compound; case; functional; remark; result
vapor-phase oxidative addition (OA) step CuCl + NH₃ → CuH(NH₂)Cl; -; PW6B95-D3(BJ)//ωB97X-D3(BJ); the same calculation in ωB97M-V missed its lab check on activation energies; activation enthalpy at 298 K (from separated reactants, triplet path) 259.9 kJ/mol
gas-phase reaction Si(CH3)3(N(CH3)2) + cyclo[CH2SiH2CH2SiH2] → Si(CH3)3(CH2SiH2CH2SiH2N(CH3)2); "second reactant: a molecular model of a carbosilane ring of two Si; surface modeled: a low-k organosilicate"; PW6B95-D3(BJ)//ωB97X-D3(BJ); not checked against measurements; activation enthalpy at 298 K (from separated reactants, singlet path) 128.2 kJ/mol
gas-phase reaction Ru(C2H5)Cp(CO) + Si(OH)(OSiH3)3 → RuH(OSi(OSiH3)3)(C2H5)Cp(CO); "second reactant: a molecular model of a lone silanol; surface modeled: silica"; PBE0-D3(BJ)//ωB97X-D3(BJ); not checked against measurements; activation enthalpy at 298 K (from separated reactants, singlet path) 61.7 kJ/mol
the gas-phase abstraction Pt(CH3)2(cod) + OH → Pt(cyclo[CH2CH2CHCHCH2CHCHCH])(CH3)2 + H2O; cod: 1,5-cyclooctadiene; ωB97M-V//ωB97X-D3(BJ); this method missed its lab check on activation energies; activation enthalpy at 298 K (from separated reactants, doublet path) -16.0 kJ/mol
gas-phase protolysis Ir(acac)(CO)2 + N2H4 → Ir(NH2NH)(CO)2 + Hacac; Hacac: acetylacetone (enol), acac: acetylacetonate; PW6B95-D3(BJ)//ωB97X-D3(BJ); the same calculation in ωB97M-V missed its lab check on activation energies; activation enthalpy at 298 K (from separated reactants, singlet path) 87.2 kJ/mol
bimolecular gas-phase addition step SiH₄ + MoO₂I₂ → Mo(SiH₃O)(OH)I₂; -; r2SCAN-D4//ωB97X-D3(BJ); not checked against measurements; activation enthalpy at 298 K (from separated reactants, singlet path) 155.1 kJ/mol
gas-phase formation of Ti(CH₃O)Cl₃ and HCl from TiCl₄ and CH₃OH by protonolysis; -; ωB97M-V//ωB97X-D3(BJ); this method missed its lab check on activation energies; activation enthalpy at 298 K (from separated reactants, singlet path) 19.3 kJ/mol
gas-phase reaction SeH2 + H2O → SeH(OH) + H2; -; r2SCAN-D4//PBE0-D3(BJ); "not checked against measurements; the barrier from the reactants' complex may be much higher"; activation enthalpy at 298 K (one step, from separated reactants) 344.6 kJ/mol